[r2SCAN meta-GGA] Rb3AlF6 [Fm-3m]: density = 3.79 g/cm^3, decomposition energy (negative if stable) = 14 meV atom⁻¹, cohesion energy = 4.52 eV per atom